Crystal & Symmetry & System & Functional & Electron work function [eV] & lab value \\
\hline
Ru$_{2}$WSi(001) & P4/mmm, #123 & - & DFT (r2SCAN) & 4.85 & - \\
V$_{7}$Mo(01$\bar{1}$2) & R$\bar{3}$m, #166 & - & DFT (r2SCAN) & 4.68 & - \\
La$_{4}$TeS$_{3}$(10$\bar{1}$6) & P6$_{3}$/mmc, #194 & - & DFT (r2SCAN) & 2.77 & - \\
BaIrAs(210) & P2$_{1}$3, #198 & - & r2SCAN+rVV10 & 3.28 & - \\
Zr3Ga3Al & Cmcm & (131) surface & DFT (r2SCAN) & 4.31 & - \\
YIrZn$_{2}$(010) & Cmcm, #63 & - & DFT (r2SCAN) & 3.05 & - \\
HfMnSb2 & P-3m1 & (01-12) surface & DFT (r2SCAN) & 4.46 & - \\
TaMo$_{2}$(102) & I4/mmm, #139 & - & DFT (r2SCAN) & 4.30 & - \\
CrGa$_{2}$(100) & P4/mmm, #123 & - & DFT (r2SCAN) & 4.54 & - \\
V6IrAl & Pm-3 & (211) surface & DFT (r2SCAN) & 4.28 & - \\
Ni$_{3}$Al$_{15}$Ge$_{4}$(411) & Im$\bar{3}$m, #229 & non-spin-polarized & DFT (r2SCAN) & 4.19 & - \\
Fe$_{5}$Ni$_{7}$(113) & P4/mmm, #123 & - & DFT (r2SCAN) & 4.95 & - \\
Ag4TeSe5 & I4/m & (231) surface & DFT (r2SCAN) & 5.19 & - \\
cerium tetraboride (CeB$_{4}$) & P4/mbm, #127 & (211) facet & DFT (r2SCAN) & 3.84 & - \\
Ca$_{2}$Ni$_{3}$Ge$_{2}$(001) & Pmma, #51 & non-spin-polarized & DFT (r2SCAN) & 2.91 & - \\
Ta$_{2}$NbOs(110) & Fm$\bar{3}$m, #225 & - & DFT (r2SCAN) & 4.55 & - \\
Ti3Zn3C & Fd-3m & (110) surface & DFT (r2SCAN) & 3.90 & - \\
VCrGeC(01$\bar{1}$2) & P$\bar{3}$m1, #164 & non-spin-polarized & DFT (r2SCAN) & 3.99 & - \\
ScZr$_{2}$Sb(001) & I$\bar{4}$, #82 & - & DFT (r2SCAN) & 3.54 & - \\
LaGdO$_{2}$(101) & I4$_{1}$/amd, #141 & - & DFT (r2SCAN) & 2.18 & - \\
SrPd2Ga2 & P4/nmm & (112) surface & DFT (r2SCAN) & 3.52 & - \\
LiGaGe(21$\bar{3}$0) & P6$_{3}$mc, #186 & - & DFT (r2SCAN) & 3.89 & - \\
Nd5Pd2Bi & I4/mcm & (102) surface & DFT (r2SCAN) & 3.03 & - \\
Pd$_{5}$InAs(101) & P4/mmm, #123 & - & DFT (r2SCAN) & 4.45 & - \\
NdPdAs(11$\bar{2}$4) & P6$_{3}$/mmc, #194 & - & DFT (r2SCAN) & 3.39 & - \\
UFeB4 & Pbam & (010) surface & r2SCAN+rVV10 & 4.32 & - \\
W & Pm-3n & (221) surface & DFT (r2SCAN) & 4.37 & W (phase not stated): work function = 4.3 eV ((221) face, 78 K, field emission) \\
monoclinic LaPt$_{2}$Ge$_{2}$(102) & P2$_{1}$/c, #14 & - & DFT (r2SCAN) & 3.13 & - \\
HfVGe(111) & P4/nmm, #129 & - & DFT (PBEsol) & 4.42 & - \\
ZrTaSi(103) & Pnma, #62 & - & DFT (r2SCAN) & 4.06 & - \\
CaPdIn$_{5}$(112) & P4/mmm, #123 & - & DFT (r2SCAN) & 3.91 & - \\
Zr$_{3}$PtC(001) & Pnma, #62 & - & r2SCAN+rVV10 & 2.81 & - \\